orthorhombic CoNiCu (Imm2) by MACE-MPA-0 (machine-learned potential) => shear modulus (Hill average) 81.58 GPa, Young's modulus (Hill average) 211.6 GPa, Poisson's ratio (Hill average) 0.297, longitudinal speed of sound in a polycrystal 5.634 km/s, transverse speed of sound in a polycrystal 3.027 km/s, elastic Debye temperature 448.9 K
zinc-blende CuI, P = 1 GPa by DFT-LDA => shear modulus (Hill average) 18.02 GPa, Young's modulus (Hill average) 49.22 GPa, elastic constant C11 74.78 GPa, elastic constant C12 54.16 GPa, elastic constant C44 26.19 GPa [measured: CuI (sphalerite, F-43m) at ambient pressure: C11 45.1 GPa, C12 30.7 GPa, C44 18.2 GPa]
rhombohedral Na2Li2SrP2 (R-3m) by DFT (PBEsol) => shear modulus (Hill average) 29.58 GPa, Young's modulus (Hill average) 70.12 GPa, elastic constant C11 87.70 GPa, elastic constant C12 18.14 GPa, elastic constant C13 17.57 GPa
trigonal Ta2Ti2CN3 (P3m1) by MACE-MPA-0 (machine-learned potential) => shear modulus (Hill average) 103.3 GPa, Young's modulus (Hill average) 277.8 GPa, elastic constant C11 538.2 GPa, elastic constant C12 207.7 GPa, elastic constant C13 145.0 GPa, elastic constant C33 603.5 GPa
tetragonal Ag2ZnPbSe4 (I-4) by PET-OMAD-S (machine-learned potential) => shear modulus (Hill average) 15.64 GPa, Young's modulus (Hill average) 42.61 GPa, elastic constant C11 64.36 GPa, elastic constant C12 45.68 GPa, elastic constant C13 45.72 GPa, elastic constant C33 59.71 GPa
rhombohedral PdAl (R-3m) by PET-OMAD-S (machine-learned potential) => shear modulus (Hill average) 53.38 GPa, Young's modulus (Hill average) 143.5 GPa, elastic constant C11 190.7 GPa, elastic constant C12 134.9 GPa, elastic constant C44 82.27 GPa, Poisson's ratio (Hill average) 0.344
half-Heusler NbFeBi (F-43m) by PET-OMat-S+D3(BJ) (machine-learned potential) => shear modulus (Hill average) 69.77 GPa, Young's modulus (Hill average) 181.7 GPa, elastic constant C11 303.6 GPa, elastic constant C12 78.01 GPa, elastic constant C44 50.07 GPa, Poisson's ratio (Hill average) 0.302
orthorhombic Y2Ag2ZnHgGa4 (C222) by PET-OMat-S (machine-learned potential) => shear modulus (Hill average) 28.09 GPa, Young's modulus (Hill average) 74.99 GPa, Poisson's ratio (Hill average) 0.335, longitudinal speed of sound in a polycrystal 3.816 km/s, transverse speed of sound in a polycrystal 1.902 km/s, elastic Debye temperature 233.8 K
wurtzite BeO (P63mc) by PET-OMAD-S (machine-learned potential) => shear modulus (Hill average) 143.3 GPa, Young's modulus (Hill average) 350.1 GPa, elastic constant C11 413.6 GPa, elastic constant C12 125.4 GPa, elastic constant C13 82.53 GPa, elastic constant C33 476.7 GPa [measured: shear modulus 159.2 GPa, Young's modulus 310 GPa (wurtzite, ceramic, 298 K), C11 470 GPa (bromellite, 298 K), C12 126.5 GPa (bromellite, single crystal), C13 88 GPa (bromellite), C33 494 GPa (bromellite)]
orthorhombic TiMoCo2 (Cmmm) by MACE-MPA-0 (machine-learned potential) => shear modulus (Hill average) 61.66 GPa, Young's modulus (Hill average) 167.9 GPa, Poisson's ratio (Hill average) 0.361, longitudinal speed of sound in a polycrystal 5.856 km/s, transverse speed of sound in a polycrystal 2.728 km/s, elastic Debye temperature 387.9 K
PbSnSTe (P21/m) by PET-MAD-S 1.6 (machine-learned potential) => shear modulus (Hill average) 12.49 GPa, Young's modulus (Hill average) 31.64 GPa, Poisson's ratio (Hill average) 0.267, longitudinal speed of sound in a polycrystal 2.443 km/s, transverse speed of sound in a polycrystal 1.378 km/s, elastic Debye temperature 145.8 K
Cd2HgZnTe4 (Pm) by Stillinger-Weber (force field) => shear modulus (Hill average) 18.93 GPa, Young's modulus (Hill average) 49.85 GPa, highest zone-centre vibration of the computed cell 253.5 cm⁻¹, energy of mixing from Cd3ZnTe4 and Hg3ZnTe4 in the Amm2 structure -0.027 meV/atom, Poisson's ratio (Hill average) 0.317, longitudinal speed of sound in a polycrystal 3.320 km/s
hexagonal HfNbCGa (P63mc) by MACE-MPA-0 (machine-learned potential) => shear modulus (Hill average) 85.53 GPa, Young's modulus (Hill average) 215.4 GPa, elastic constant C11 269.3 GPa, elastic constant C12 105.3 GPa, elastic constant C13 100.8 GPa, elastic constant C33 202.8 GPa
tetragonal Au5Cu3 (P4/mmm) by PET-OMAD-S (machine-learned potential) => shear modulus (Hill average) 34.12 GPa, Young's modulus (Hill average) 95.44 GPa, elastic constant C11 208.1 GPa, elastic constant C12 129.1 GPa, elastic constant C13 142.0 GPa, elastic constant C33 171.0 GPa
Sn2HfS2Se4 (P3m1) by PET-OMAD-S+D3(BJ) (machine-learned potential) => shear modulus (Hill average) 24.75 GPa, Young's modulus (Hill average) 62.37 GPa, elastic constant C11 117.2 GPa, elastic constant C12 32.49 GPa, elastic constant C13 22.04 GPa, elastic constant C33 45.95 GPa
chalcopyrite MgSiP2 by DFT (PBEsol) => shear modulus (Hill average) 31.98 GPa, Young's modulus (Hill average) 84.10 GPa, elastic constant C11 123.8 GPa, elastic constant C12 54.71 GPa, elastic constant C13 65.43 GPa, elastic constant C33 78.34 GPa